tetragonal YOCl [P4/nmm], at 600 K / r2SCAN / lattice thermal conductivity within one 100 nm grain (a): 3.2 W/(m K) / lattice thermal conductivity within one 100 nm grain (b): 3.2 W/(m K) / lattice thermal conductivity within one 100 nm grain (c): 0.82 W/(m K)